Computed values

P-3m1 SrMg2Bi2(10-11) grown on I-42d SiO2(101)
functional: r²SCAN+rVV10 with HSE06 band edges
band offset VBM(SrMg2Bi2) − VBM(SiO2): 5.99 eV
band offset CBM(SrMg2Bi2) − CBM(SiO2): -1.27 eV

PdAs2 on Ge(001)
functional: r²SCAN with HSE06 band edges
remark: this method failed its lab check
E_c − E_F at the interface: 0.71 eV
E_F − E_v at the interface: -0.05 eV

P-4m2 InGaSb2(100) [zincblende (110)]/P6222 CrSi2(10-10)
functional: r²SCAN+rVV10
shortest film–substrate distance: 2.67 angstrom

crystalline Re3Mo on a-Al2O3, interfacial oxygen 7 nm⁻²
functional: r²SCAN with HSE06 band edges
remark: a learned potential made the glass; doubtful
E_F − E_v at the interface: 3.341 eV

largely disordered AlPd on a-Al2O3, interfacial oxygen 7 nm⁻²
functional: r²SCAN with HSE06 band edges
remark: a learned potential made the glass; doubtful
E_F − E_v at the interface: 4.056 eV

Pd(001) on MgO(001)
functional: r²SCAN+rVV10 with HSE06 band edges
E_c − E_F at the interface: 3.96 eV

P21 Te2O5(001)/P42/mnm MgF2(101)
functional: r²SCAN+rVV10
ideal work of separation (W_sep): 0.97 J/m2
shortest film–substrate distance: 2.00 angstrom
interfacial dipole: -0.03 eV

TiN(001) on bixbyite-structured In2O3(110)
functional: r²SCAN+rVV10 with HSE06 band edges
E_c − E_F at the interface: -0.52 eV

R-3c RhF3(01-12) on P63mc ZnO(10-10)
functional: r²SCAN+rVV10
ideal work of separation (W_sep): 1.38 J/m2
shortest film–substrate distance: 1.92 angstrom
interfacial dipole: 2.11 eV

Pd3B/c-BN(110)
functional: r²SCAN with HSE06 band edges
remark: this method failed its lab check
E_c − E_F at the interface: 2.51 eV
E_F − E_v at the interface: 3.27 eV

Ag(001) on Si2N2O(110)
functional: r²SCAN+rVV10
remark: this method failed its lab check
separation work: 1.18 J/m2
W_adh (upper limit 2 × metal surface energy): 1.18 J/m2
equilibrium contact angle: 95 deg

Cd(0001) on Li2O(110)
functional: r²SCAN+rVV10
separation between the metal and substrate slabs: 2.62 angstrom